First-principles data

## HfO2 on indium-terminated (001) InAs, O atom (bonded to 3 Hf at 2.00 to 2.10 Å; 5.9 Å into the amorphous HfO2 from the interface) in a stack
HSE results
remark: one small model of the interface
IAO-derived net atomic charge q(O) in the ground state: -0.75 e

## model 4 of the SiO2/Si(001) interface, O atom (bonded to 1 H at 0.96 Å and 1 Si at 1.61 Å with an angle of 120°; 3.3 Å into the amorphous SiO2 from the interface) in a stack
HSE results
remark: one small model of the interface
IAO-derived net atomic charge q(O) in the ground state: -0.84 e

## a-SiO2/a-InGaZnO4 stack, O atom (bonded to 1 Si at 1.62 Å, 1 Zn at 2.18 Å and 1 In at 2.20 Å; 0.6 Å into the amorphous InGaZnO4 from the interface) in a stack
HSE results
remark: one small model of the interface
IAO-derived net atomic charge q(O) in the ground state: -0.99 e

## amorphous HfO2 on amorphous Al2O3, O atom (bonded to 1 Al at 1.70 Å and 1 Hf at 1.90 Å with an angle of 148°; 5.2 Å from the defect's centre; 0.6 Å into the amorphous Al2O3 from the interface) at interstitial H (charge -1; 0.1 Å into the amorphous HfO2 from the interface) in a stack
HSE results
remark: one small model of the interface; includes a wider rearrangement of the stack
IAO-derived net atomic charge q(O) in the ground state: -0.79 e

## amorphous ZrO2 on amorphous SiO2, O atom (bonded to 2 Si at 1.57 Å with an angle of 173°; 6.1 Å into the amorphous SiO2 from the interface) in a stack
HSE results
remark: one small model of the interface
IAO-derived net atomic charge q(O) in the ground state: -0.93 e

## Al2O3 on gallium-terminated (001) GaAs, O atom (bonded to 4 Al at 1.88 to 2.19 Å; 3.4 Å into the amorphous Al2O3 from the interface) in a stack
HSE results
remark: one small model of the interface
IAO-derived net atomic charge q(O) in the ground state: -0.89 e

## orthorhombic Hf0.5Zr0.5O2(100) on amorphous Al2O3, O atom (bonded to 1 Al at 1.75 Å, 1 Zr at 2.12 Å and 1 Hf at 2.13 Å; at the interface) in a stack
HSE results
remark: one small model of the interface; the alloy is an ordered stand-in
IAO-derived net atomic charge q(O) in the ground state: -0.83 e

## a-HfO2/a-InGa3Zn2O8 stack, O atom (bonded to 3 Ga at 1.86 to 2.02 Å and 1 Zn at 2.12 Å; 6.3 Å into the amorphous InGa3Zn2O8 from the interface) in a stack
HSE results
remark: one small model of the interface
IAO-derived net atomic charge q(O) in the ground state: -0.85 e

## HfO2/SiO2/(110) Si heterostructure, O atom (bonded to 2 Si at 1.62 to 1.65 Å with an angle of 138°; 3.3 Å from the defect's centre; 0.7 Å into the amorphous SiO2 from the Si/SiO2 interface at the channel's upper face) at a Si dangling bond (backed by three Si, a centre of the Pb family) (charge +1; 1.1 Å into the Si from the Si/SiO2 interface at the channel's upper face) in a stack
HSE results
remark: one small model of the interface
IAO-derived net atomic charge q(O) in the ground state: -0.89 e

## Hf0.5Zr0.5O2/SiO2/(001) Si heterostructure, O atom (bonded to 1 Si at 1.62 Å and 2 Hf at 2.08 to 2.28 Å; 0.5 Å into the amorphous SiO2 from the SiO2/Hf0.5Zr0.5O2 interface nearest the channel's lower face) in a stack
HSE results
remark: one small model of the interface
IAO-derived net atomic charge q(O) in the ground state: -0.85 e

## amorphous HfO2 on single-layer WSe2, O atom (bonded to 2 Hf at 1.94 to 1.98 Å with an angle of 109°; 3.0 Å from the defect's centre; 1.2 Å into the amorphous HfO2 from the interface) at an O dangling bond (backed by one Hf) with F in place of the O (charge 0; 1.3 Å into the amorphous HfO2 from the interface) in a stack
HSE06 on HSE06+D3(BJ) geometries results
remark: one small model of the interface
IAO-derived net atomic charge q(O) in the ground state: -0.74 e

## o-phase Hf0.5Zr0.5O2(100) on an amorphous SiO2 layer, O atom (bonded to 2 Zr at 2.04 to 2.08 Å and 1 Hf at 2.15 Å; 1.9 Å into the orthorhombic Hf0.5Zr0.5O2 from the interface) in a stack
HSE results
remark: one small model of the interface; the alloy is an ordered stand-in
IAO-derived net atomic charge q(O) in the ground state: -0.77 e

## SiO2-on-Si3N4 structure, O atom (bonded to 2 Si at 1.62 Å with an angle of 124°; 5.5 Å into the amorphous SiO2 from the interface) in a stack
HSE results
remark: one small model of the interface
IAO-derived net atomic charge q(O) in the ground state: -0.92 e

## Al2O3/SiO2/(001) Si heterostructure, O atom (bonded to 1 Si at 1.59 Å and 1 Al at 1.71 Å with an angle of 114°; 2.2 Å into the amorphous SiO2 from the SiO2/Al2O3 interface nearest the channel's lower face) in a stack
HSE results
remark: one small model of the interface
IAO-derived net atomic charge q(O) in the ground state: -0.94 e

## SiO2/Si0.75Ge0.25(110) strained to Si, O atom (bonded to 2 Si at 1.62 to 1.64 Å with an angle of 151°; 0.5 Å into the amorphous SiO2 from the interface) in a stack
HSE results
remark: one small model of the interface
IAO-derived net atomic charge q(O) in the ground state: -0.91 e

## HfO2 layer on the (0001) surface of GaN, O atom (bonded to 4 Hf at 2.16 to 2.28 Å; 1.6 Å into the amorphous HfO2 from the interface at the N face (000-1) of GaN) in a stack
HSE results
remark: one small model of the interface
IAO-derived net atomic charge q(O) in the ground state: -0.82 e